Calculated properties

| compound | symmetry | system | method | remark | isotropic hyperfine coupling constant of ⁶⁷Zn [MHz] | ⁶⁷Zn dipolar hyperfine coupling T (A∥ = a$_{iso}$ + 2T) [MHz] |
|---|---|---|---|---|---|---|
| ZnO | - | pair made of a substitutional Al impurity at the Zn site and a substitutional Ag impurity at the Zn site, charge +1, spin 1/2, about C1 symmetry, nucleus: Zn with 4 O at 1.95 to 2.03 Å, 3.35 Å from the atom with the most spin | DD-PBE0 on HSE06 geometries | the isotropic part lacks core polarization | -7.96 | -0.99 |
| InGaZnO$_4$ | P2/m | pair made of a Zn antisite on the Ga site and a substitutional Hf impurity at the In site, Ga and Zn ordered in rows, charge +1, spin 1/2, on the In site with 6 O at a mean 2.19 Å, about Cs symmetry, nucleus: Zn with 5 O at 1.96 to 2.20 Å, 2.05 Å from the atom with the most spin, mean of 2 alike | PBEsol on HSE06 geometries | not a gapped ground state in this method; the isotropic part lacks core polarization | -12.9 | -1.70 |